monoclinic zirconium(IV) oxide (#14), Y-F pair (Y(Zr)–F(O)), in its lowest form at each charge
functional: DD-r2SCAN
remark: the supercell may bias an open shell's anisotropy; not checked against measurements
algebraically smallest eigenvalue of Pij, the elastic dipole tensor, in the +1 charge state with EF at the valence-band edge (positive if the crystal expands): 5.2 eV
elastic dipole tensor, middle principal component, q = +1, EF at VBM, positive if the defect expands the lattice: 8.8 eV
largest elastic dipole eigenvalue at charge +1, Fermi energy at the valence-band maximum (positive if the lattice expands): 10.7 eV

solid Cu(C13H25N2)(C8H18Si2) (C13H25N2 has SMILES CC(=CC(C)=NCC(C)C)[N-]CC(C)C, C8H18Si2 has SMILES C[Si](C)(C)C#C[Si](C)(C)C), molecular crystal, space group P-1, 2 formula units per primitive cell
functional: r2SCAN+rVV10//rev-vdW-DF2
remark: the same calculation in rev-vdW-DF2 missed its lab check on differences between like compounds; melting and decomposition are ignored; a very soft mode may overstate the entropy and pressure
common logarithm of the equilibrium vapor pressure in Pa at 100 °C: -0.8

α-Al2O3 (R-3c), Pt on Al's site, charge -3, Pt relaxed off the site, no free-carrier scattering, 1e20 defects/cm³, averaged over directions
functional: PBEsol (partly with r2SCAN force constants) + T-matrix and Boltzmann transport
remark: the same calculation in r2SCAN missed its lab check on dopants that give free carriers; the defect's scattering is probably a little low; may not be converged in the phonon mesh
LTC at 300 K with a 20 nm boundary MFP: 8.77 W/m·K
LTC at 300 K with a 100 nm boundary MFP: 12.0 W/m·K
LTC at 300 K with a 1000 nm boundary MFP: 15.5 W/m·K

an O vacancy near the interface of monoclinic ZrO2(001) on amorphous SiO2, 1.8 Å into the monoclinic ZrO2 from interface 2, at a site bonded to 3 Zr
functional: HISS
remark: one site in one model; the same calculation in HSE06 missed its lab check
Et − EV (+1/0, m-ZrO₂): 4.81 eV
Et − EV (0/-1, m-ZrO₂): 6.02 eV

clean Pd(111), ordered monolayer of the carboxylic acid C5H10O2 (R-COOH → RCOO* + ½ H2, R = butyl), 4.36 molecules per nm², 2 per cell
functional: rev-vdW-DF2
remark: r2SCAN+rVV10's magnetism here may be an artefact
number of tail bonds in the gauche conformation: 0 per cell
average number of bonds formed with the substrate: 2 per molecule
average O(molecule)–Pd(surface) bond distance: 2.10 Å

WCl₆ on Si(111) terminated by one H atom per surface Si atom, coverage 0.87 per nm², intact
functional: rev-vdW-DF2//r2SCAN+rVV10
remark: not checked against measurements; the gap nearly closes, so it's sensitive to the cell and method
adsorption energy (negative if bound): -0.47 eV

N dangling bond (backed by two Si) with added H near the interface of SiO2 on Si3N4 (model 2), 5.1 Å into the amorphous Si3N4 from interface 1
functional: HSE06
remark: one site in one model
total spin magnetic moment (q = 0): 0.00 μB

amorphous In-Zn-O with In:Zn = 1:2, Zn atom (bonded to 5 O; to 4 O without the defect; 3.86 Å from the defect) at an O vacancy holding two H (charge 0; as two H on metals; the missing O was bonded to 2 In and 1 Zn; nearest metals Zn at 1.8 Å, In at 1.9 Å, In at 2.4 Å, In at 3.1 Å and Zn at 3.6 Å)
functional: r2SCAN
remark: not checked against measurements; a learned potential made the glass; with the core hole its sign may differ
Zn 1s binding energy shift without final-state effects, relative to the Zn average in the defect-free film: -0.31 eV
initial-state zinc 1s core-electron binding energy minus that of the same atom without the defect: -0.41 eV

amorphous SiO2 on amorphous InGaZnO4 (model 2), O vacancy with 2 N in place of 2 O beside it (charge 0; 1.3 Å into the amorphous InGaZnO4 from the interface; nearest its centre are Zn at 0.9 Å, N at 1.5 Å and N at 2.1 Å) in a stack
functional: PBEsol on HSE06 geometries
remark: atoms' shifts narrowly missed their lab check; one small model of the interface; includes a wider rearrangement of the stack; atoms move off their sites
defect-induced O 1s BE shift in the initial-state approximation (one atom, 4.0 Å from the defect center): 0.69 eV
defect-induced O 1s BE shift in the initial-state approximation (one atom, 4.1 Å from the defect center): 0.00 eV
defect-induced O 1s BE shift in the initial-state approximation (one atom, 4.2 Å from the defect center): -0.14 eV
defect-induced O 1s BE shift in the initial-state approximation (one atom, 4.4 Å from the defect center): 0.36 eV
defect-induced O 1s BE shift in the initial-state approximation (one atom, 4.5 Å from the defect center): -0.17 eV
defect-induced O 1s BE shift in the initial-state approximation (one atom, 5.2 Å from the defect center): 0.29 eV

Nb substituting for one Al atom at a depth of 2.1 Å in Al/Ni-terminated NiAl(110)
functional: BEEF-vdW on rescaled rev-vdW-DF2 geometries
remark: the same calculation in rev-vdW-DF2 missed its lab check on pure metals
formation energy of substitutional Nb on the Al site (referenced to the elemental solids): 1.22 eV
segregation energy relative to the equivalent site 4.2 Å below the surface (negative if this site is favored): -0.32 eV

reaction TaCp2* → Ta(cyclo[CCHCHCHCH])(Cp)* + H* on N-terminated ε-TaN(10-11)
functional: r2SCAN+rVV10//rev-vdW-DF2
remark: this method puts whole depositions too far uphill; an adsorbate's ring lies on the surface, and has nearly left its metal
reaction energy E_rxn, non-interacting separate adsorbates: -1.25 eV

amorphous In-Ga-O with In:Ga = 1:1, O atom (bonded to 2 In and 1 Ga; 2.83 Å from the defect) at an O vacancy with one H 2.6 Å away (charge -1; as H on metal; the missing O was bonded to 2 In and 1 Ga; the metals nearest to the vacant site are Ga at 1.6 Å, In at 1.9 Å, In at 2.0 Å, Ga at 3.6 Å and In at 3.7 Å)
functional: r2SCAN
remark: such values missed their lab check; a learned potential made the glass; metals trap two of the electrons, and in HSE06 such forms are almost never as stable as charge +1
C_Q (e²qQ/h) of ¹⁷O: 5.11 MHz
electric field gradient asymmetry parameter: 0.24

tetragonal P42/nmc ZrO₂ co-doped with Sc on 3.12% of cation sites and H on 1.56% of anion sites, stress-free, one quasi-random Zr31ScO63H cell
functional: r2SCAN+rVV10
remark: not checked against measurements
K_VRH: 192 GPa
GH: 77 GPa

aqueous [Sr(C10H12N2O8)(H2O)3]²⁻, tricapped trigonal prismatic, singlet, ligand bound by 2 amine N and 4 carboxyl O; ligand, in any protonation state: ethylenediaminetetraacetate
functional: B3LYP-D4/C-PCM with 12 explicit outer waters
average distance from strontium to the coordinated carboxyl oxygen: 2.584 Å
mean Sr–N_amine distance: 2.844 Å
average Sr–OH₂ bond length: 2.798 Å
number of hydrogen bonds accepted from the solute by outer-shell water molecules: 6
no. of H-bonds accepted from outer H₂O: 11

protolytic elimination of HCl from Sn(OH)₂Cl₂ + H₂O to form Sn(OH)₃Cl in the gas phase
functional: transition-state theory with Eckart tunneling on r2SCAN-D4//ωB97X-D3(BJ)
remark: the same calculation in ωB97M-V missed its lab check on rates
log₁₀[k∞(100 °C)/(cm³ molec⁻¹ s⁻¹)]: -18.0
log₁₀[k∞(200 °C)/(cm³ molec⁻¹ s⁻¹)]: -17.1
log₁₀[k∞(300 °C)/(cm³ molec⁻¹ s⁻¹)]: -16.6
log₁₀[k∞(400 °C)/(cm³ molec⁻¹ s⁻¹)]: -16.1

hydroxylated rutile SnO₂ (110) surface with terminal and bridging OH densities of 4.7 and 4.7 nm⁻² respectively, reaction O-H* + SnEt4 → O-SnEt3* + C2H6 (first ligand exchange), 1.29 nm² cell
functional: r2SCAN+rVV10
remark: other bonds change too; sensitive to the slab's thickness
Bader partial charge of the reacting hydrogen atom at the transition state: 0.41 e
Bader partial charge of the reacting tin atom at the transition state: 1.59 e
Bader partial charge of the reacting carbon atom at the transition state: -0.45 e

titanium disilicide (#63), freestanding (110) thin film (t = 0.8 nm), 14 atomic layers, both faces Si-terminated and cut 0.40 Å above the next Si layer, 300 K, current along [001]
functional: RPBE on rescaled r2SCAN geometries
remark: not checked against measurements
ballistic conductance per unit width for a Fermi level shift of -0.2 eV: 5.70 G₀/nm
ballistic conductance per unit width for a Fermi level shift of -0.1 eV: 5.23 G₀/nm
ballistic conductance per unit width for a Fermi level shift of +0.1 eV: 4.13 G₀/nm
ballistic conductance per unit width for a Fermi level shift of +0.2 eV: 3.42 G₀/nm

clean Ru(0001), band of the antisymmetric C-H stretch of CH3 bonded to Al (2 modes per cell) at the reacting site after the step AlMe2(OiPr) → AlMe(OiPr)* + Me*, 1.0 nm² cell
functional: r2SCAN+rVV10
remark: such values missed their lab check in r2SCAN+rVV10; the product may have lower forms
harmonic vibrational frequency of the band's lowest mode: 3077 cm⁻¹
harmonic vibrational frequency of the band's highest mode: 3088 cm⁻¹

aluminium nitride, C-B pair (C(N)–B(Al)), charge 0, spin 1/2, about C1 symmetry, nucleus: C with 1 B at 1.65 Å and 3 Al at 2.00 to 2.10 Å, part of the defect and with the most spin
functional: HSE06
smallest-magnitude principal component of the carbon-13 HFC tensor: -21.5 MHz
¹³C hyperfine principal value A2 (intermediate in magnitude): -22.5 MHz
principal ¹³C hyperfine coupling constant of largest magnitude: 145 MHz
core spin-polarisation contribution to the ¹³C Fermi contact term: -62.3 MHz

SiO₂(101) (α-cristobalite, 4.9 single silanols/nm²), reaction O-AlMeCl* + H → O-AlMe* + HCl (ligand's removal by a hydrogen atom; following O-H* + AlMe2Cl → O-AlMeCl* + CH4; the grafted Al is bonded to one O and one OH of the surface), 1.63 nm² cell
functional: HSE06-D3(BJ)//r2SCAN+rVV10
remark: not checked against measurements
final-state energy with the by-product desorbed, referenced to the isolated reactants: 1.04 eV
energy of reaction with all products still adsorbed, relative to the isolated reactants: 0.71 eV
energy change on desorption of the product molecule (adsorbed → gas): 0.33 eV

MgZnO2 (Pmc21) with Ga on 12.5% of the Mg sites (2.6×10²¹ cm⁻³), ordered alloy, periodic array of neutral dopants, at the undoped r2SCAN lattice, no spin-orbit coupling
functional: r2SCAN
remark: the same calculation in HSE06 missed its lab check
Burstein–Moss shift of the undoped host at the same electron concentration in the rigid-band approximation: 1.588 eV
optical effective mass of the undoped host in the rigid-band approximation at the same electron concentration: 0.601 m_0
rigid-band unscreened plasma energy of the pristine host at equal electron density: 2.46 eV

complex of Ga(C₂H₅)₂(CH₃) with Zn(C₂H₅)(CH₃) formed when Ga(C₂H₅)(CH₃)₂ and Zn(C₂H₅)₂ exchange ligands in the gas phase, singlet
functional: PBE0-D3(BJ)//ωB97X-D3(BJ)
remark: not checked against measurements
ΔH_298 with respect to the isolated reactants: -33.0 kJ/mol

reaction HI* → H* + I* on Al-terminated θ-CuAl2(001) precovered with 6.8 I per nm², 1.46 nm² cell
functional: harmonic transition-state theory on optB88-vdW//rev-vdW-DF2
remark: the same calculation in rev-vdW-DF2 missed its lab check on clean surfaces' barriers; the surface itself rearranges; the barrier may be too low, as DFT didn't follow the whole path
log10 of the rate constant of the forward reaction in s⁻¹ at 200 °C: 4.3
log10 of the rate constant of the forward reaction in s⁻¹ at 300 °C: 5.7
log10 of the rate constant of the forward reaction in s⁻¹ at 400 °C: 6.7
base-10 logarithm of the per-site reverse rate constant in s⁻¹ at 300 °C and unit coverages: 4.5
log10 of the reactive sticking coefficient at 300 °C, neglecting site blocking by the layer: -6.3

a single Al adatom on Ir(111) under 1.5% of biaxial tension
functional: r2SCAN+rVV10
remark: this method missed its lab check on metal adatoms; the program warned about an electronic state
ΔE_ads from the free atom (negative = exothermic): -4.925 eV

single Pt adatom on bare W-terminated WC(0001)
functional: rev-vdW-DF2
remark: the same calculation in r2SCAN+rVV10 missed its lab check on metal adatoms
ΔE_ads from the free atom (negative = exothermic): -6.604 eV

fluorinated (001) surface of monoclinic HfO₂, 7.6 bridging F per nm², with 0.9 O per nm² subsequently replaced by 2 F each, recoil ejection of HfF3 from the surface, kick along the outward normal to the group HfF3 as a whole with ligands that it shared with its neighbours, which has 4 Hf-O and 3 F-Hf bonds to the surface and whose Hf lies 2.30 Å below the highest atom, 1.06 nm² cell at 0 K, one trajectory after a recoil of 23.94 eV, the departing fragment being the kicked atoms with any ligands that hung on them, less any that have broken away
functional: r2SCAN molecular dynamics
remark: may be off, as the trajectory didn't conserve energy well
M_frag (atomic spheres) at 276.93 fs: 0.02 μB

amorphous Ta₂O₅ sandwiched between TiN(001) electrodes with 5.2 additional O atoms/nm², O atom (bonded to 2 Ta at 1.88 to 1.97 Å with an angle of 138°; 2.5 Å from the defect's centre; 4.1 Å into the amorphous Ta2O5 from the electrode's outer plane) at interstitial O (1.8 Å into the amorphous Ta2O5 from the electrode's outer plane) in a stack
functional: LAK ΔSCF on r2SCAN geometries
remark: atoms' shifts narrowly missed their lab check; one small model of the interface; includes a wider rearrangement of the stack; the shift's zero is unsure by a few tenths of an eV
O 1s XPS peak shift toward higher binding energy relative to the mean line of defect-free a-Ta₂O₅ at 3–5.5 Å from the metal: -0.21 eV

CuAu-I ordered GaInAs₂, vacancy-Zn pair (V(As)–Zn(Ga)), an ordered alloy, in its lowest form at each charge
functional: r2SCAN
remark: not checked against measurements
algebraically smallest eigenvalue of Pij, the elastic dipole tensor, in the 0 charge state (positive if the crystal expands): -12.1 eV
middle principal value of the elastic dipole tensor Pij at q = 0 (positive = expands the crystal): -3.6 eV
largest principal value of the elastic dipole tensor in charge state 0 (positive for lattice expansion): 0.8 eV

otherwise clean Si₀.₅Ge₀.₅(001)-2×1 with its in-plane lattice constant fixed to that of Si (strain −2.0%), reaction Al(CH3)2* → AlCH3* + CH3* (decomposition of an adsorbed fragment; the group's CH3 moves to a surface Si atom that is three or more bonds from its site, and its Al atom bonds to a surface Si atom that is two bonds from its site) at the two atoms of one dimer (Si-Al(CH3)2 and Si-CH3), 2.36 nm² cell
functional: r2SCAN+rVV10
remark: one random arrangement of the alloy; the surface rearranged as it relaxed
ZPE correction to the activation barrier, measured from the start of the path: -0.02 eV

ZnF₂(110), ligand transfer F* + Hacac → acac* + HF, which hands acac to a top Zn atom (originally bonded to 5 F), 1.65 nm² cell
functional: RPBE//r2SCAN+rVV10
remark: not checked against measurements
ΔE_ads before reaction (negative if bound): -0.14 eV
energy of the adsorbed products relative to the separated reactants, before desorption: 0.75 eV
overall reaction energy for the lowest-energy surface structure found, separated reactants to separated products: 0.48 eV

wurtzite ZnO (P63mc), Tc on Zn's site, net spin 2 μB at charge +3 and 1 μB at charge +2
functional: HISS
remark: the spin is unsure; such values missed their lab check
relaxation energy in charge state +3, from the equilibrium geometry of charge state +2: 0.93 eV
Huang–Rhys factor for lattice relaxation after the charge-state change +2 → +3, evaluated in charge state +3: 22
ħΩ (charge +3, +3/+2 configuration coordinate): 39 meV
relaxation energy in charge state +2, from the equilibrium geometry of charge state +3: 0.98 eV
Huang–Rhys factor for lattice relaxation after the charge-state change +3 → +2, evaluated in charge state +2: 23
ħΩ (charge +2, +3/+2 configuration coordinate): 39 meV

amorphous InGaZnO4 (cooled at 3 K/ps), Zn atom (bonded to 5 O; 3.16 Å from the defect) at interstitial H (charge +1; as a hydroxyl; nearest metals Ga at 2.4 Å, Zn at 2.5 Å, In at 2.6 Å, In at 3.1 Å and Zn at 3.1 Å)
functional: HSE06 on r2SCAN geometries
remark: such values missed their lab check; a learned potential made the glass
⁶⁷Zn NQCC (C_Q): -34.2 MHz